Calculated properties

Ba$_{3}$NiO$_{9}$Ru$_{2}$ (P$\bar{3}$m1, no. 164); TPSS (remark: not the ground state); largest spin moment on one atom: 1.893 μB
F$_{8}$SrY$_{2}$ (C2, no. 5); DFT (PBEsol); elastic Debye temperature: 396.5 K
CaTiF6 (C2/m), (100) surface, 12.3 Å film; r2SCAN meta-GGA; surface energy: 0.3 J/m²
Cl$_{2}$Cu$_{3}$H$_{6}$NiO$_{6}$ (R$\bar{3}$m, no. 166), neutral Cu vacancy, supercell size: 36 atoms; r2SCAN meta-GGA; mean outward shift of the defect site's first shell of neighbours: 0.269 Å; largest shift of a host atom: 0.432 Å
FeAlGe (P4/nmm), (001) surface, 21.9 Å film; HSE06 hybrid DFT (remark: doubtful: it includes the strain energy of another functional's geometry); surface energy: 1.5 J/m²
C$_{2}$Hf$_{2}$NZr (P3m1, no. 156), B dopant on a C site (next to 6 Hf), 5.56% B doping; r2SCAN meta-GGA; density of states within about 0.4 eV of the Fermi level: 0.153 states/eV per atom
AsTi$_{2}$ (Pnma, no. 62), Sn dopant on an As site, 1 out of 8; PET-MAD-S 1.6 (machine-learned potential); substitution energy: 2.2 eV
Au$_{2}$O$_{3}$Si (Cc, no. 9); MACE-MPA-0 (machine-learned potential); bulk modulus: 76 GPa
Cs5KBi2 (P-6m2), Na substituting for K, 1 in 4; HSE06 hybrid DFT; substitution energy: 0.2 eV
HfS$_{3}$ (P2$_{1}$/m, no. 11), Bi dopant on a Hf site, 1 out of 8; r2SCAN+rVV10; net spin moment of the cell: 1 μB; largest spin moment on one atom: 0.117 μB
sillimanite (Al$_{2}$O$_{5}$Si) (Pnma, no. 62); r2SCAN+rVV10; formation energy: -3.2 eV per atom [observed: formation enthalpy -2586.1 kJ/mol (sillimanite, 298.15 K)]
O$_{15}$Sb$_{2}$Sr$_{5}$Ta$_{2}$ (P3m1, no. 156); DFT (PBEsol); mean electron effective mass: 0.57 electron masses
Mg$_{8}$Pt$_{6}$Sc (R$\bar{3}$, no. 148), neutral interstitial C atom, supercell size: 30 atoms; MS-B86bl; density of states within about 0.4 eV of the Fermi level: 0.381 states/eV per atom
CaAu3Zn3 (P63/m), (11-20) surface, 8.3 Å film; HSEsol; work function: 4.1 eV
ClN$_{2}$Sr$_{2}$ (C2/c, no. 15), (0 1 0)-oriented surface, film thickness 4.1 Å; HSE06 hybrid DFT (remark: doubtful); theoretical smallest direct gap: 0.401 eV
HfS$_{3}$TeZr (Pm, no. 6), isolated sheet, 2 ML; rev-vdW-DF2; density of states within about 0.2 eV of the Fermi level: 0.187 states/eV per atom